Ge (Fd-3m) with Zn on 0.781% of the Ge sites (3.4×10²⁰ cm⁻³), periodic array of neutral dopants, at the undoped r2SCAN lattice, no spin-orbit coupling, conduction band edge taken at L
functional: TASK on r²SCAN geometries
remark: not checked against measurements
shift on doping of the lowest level into which the conduction band edge splits: 0.034 eV
spectral weight of the lowest level into which the conduction band edge splits: 74 %
shift on doping of the second-lowest level into which the conduction band edge splits: 0.095 eV
spectral weight of the second-lowest level into which the conduction band edge splits: 20 %

hexagonal ZnO (P63mc) with As substituting for 6.25% of the Zn atoms (2.6×10²¹ cm⁻³), periodic charge-neutral dopants, lattice of the undoped crystal from r2SCAN, site point group m, no spin-orbit coupling
functional: HSE06 on r²SCAN geometries
remark: not checked against measurements
shift on doping of the lowest level into which the conduction band edge splits: -2.946 eV
spectral weight of the lowest level into which the conduction band edge splits: 7 %
shift on doping of the second-lowest level into which the conduction band edge splits: 0.245 eV
spectral weight of the second-lowest level into which the conduction band edge splits: 79 %

Mg-substituted 3C-SiC (F-43m, 1.56% of the C sublattice, dopant concentration 7.6×10²⁰ cm⁻³), periodic impurity array (q = 0), undoped r2SCAN latt. params., site sym. 3m, w/o SOC
functional: HSE06 on r²SCAN geometries
remark: not checked against measurements; another form is close in energy, and other methods may prefer it
shift on doping of the lowest level into which the conduction band edge splits: -0.008 eV
spectral weight of the lowest level into which the conduction band edge splits: 61 %
shift on doping of the second-lowest level into which the conduction band edge splits: 0.033 eV
spectral weight of the second-lowest level into which the conduction band edge splits: 32 %

4H polytype of SiC (P6₃mc) in which selenium occupies 1.56% of the silicon sites (7.6×10²⁰ dopants per cm³), charge-neutral periodic doping, quasicubic site bonded to 4 carbon atoms, cell fixed to the undoped r2SCAN lattice, dopant site symmetry 3m, no spin-orbit interaction
functional: TASK on r²SCAN geometries
remark: not checked against measurements; another form is close in energy, and other methods may prefer it
shift on doping of the lowest level into which the conduction band edge splits: -0.133 eV
spectral weight of the lowest level into which the conduction band edge splits: 79 %
shift on doping of the second-lowest level into which the conduction band edge splits: 0.150 eV
spectral weight of the second-lowest level into which the conduction band edge splits: 11 %

C-substituted GaAlAs2 (P-4m2, 3.12% of Ga atoms replaced, dopant density 3.4×10²⁰ cm⁻³), ordered alloy, periodically repeated neutral dopants, lattice constants fixed at the undoped r2SCAN values, no SOC
functional: TASK on r²SCAN geometries
remark: not checked against measurements; the conduction band edge is ill-defined
shift on doping of the lowest level into which the conduction band edge splits (majority spin): -1.086 eV
spectral weight of the lowest level into which the conduction band edge splits (majority spin): 11 %
shift on doping of the second-lowest level into which the conduction band edge splits (majority spin): -0.057 eV
spectral weight of the second-lowest level into which the conduction band edge splits (majority spin): 45 %
shift on doping of the third-lowest level into which the conduction band edge splits (majority spin): 0.097 eV
spectral weight of the third-lowest level into which the conduction band edge splits (majority spin): 26 %

P-3m1 HfS2 doped with 6.2×10^20 cm^-3 N on S sites (2.08% substitution), layered crystal in bulk form, neutral dopant superlattice, r2SCAN+rVV10 cell parameters of the undoped host, SOC excluded
functional: HSE06 on r²SCAN+rVV10 geometries
remark: not checked against measurements
shift on doping of the lowest level into which the conduction band edge splits: -0.002 eV
spectral weight of the lowest level into which the conduction band edge splits: 67 %
shift on doping of the second-lowest level into which the conduction band edge splits: 0.282 eV
spectral weight of the second-lowest level into which the conduction band edge splits: 18 %
shift on doping of the third-lowest level into which the conduction band edge splits: 0.494 eV
spectral weight of the third-lowest level into which the conduction band edge splits: 11 %

In-doped CdTe (F-43m, 4.5×10²⁰ cm⁻³, 3.12% of Cd sites substituted), neutral dopants in a periodic supercell, lattice constants fixed at the undoped r2SCAN+rVV10 values, without SOC
functional: r²SCAN
remark: not checked against measurements; its carriers are neither clearly free nor bound; the conduction band edge is ill-defined
shift on doping of the lowest level into which the conduction band edge splits (majority spin): -0.179 eV
spectral weight of the lowest level into which the conduction band edge splits (majority spin): 81 %
shift on doping of the second-lowest level into which the conduction band edge splits (majority spin): 0.434 eV
spectral weight of the second-lowest level into which the conduction band edge splits (majority spin): 18 %

AlP (F-43m) with S on 1.56% of the P sites (3.8×10²⁰ cm⁻³), periodic array of neutral dopants, at the undoped r2SCAN lattice, no spin-orbit coupling
functional: HSE06 on r²SCAN geometries
remark: not checked against measurements
shift on doping of the lowest level into which the conduction band edge splits: -0.099 eV
spectral weight of the lowest level into which the conduction band edge splits: 32 %
shift on doping of the second-lowest level into which the conduction band edge splits: -0.018 eV
spectral weight of the second-lowest level into which the conduction band edge splits: 67 %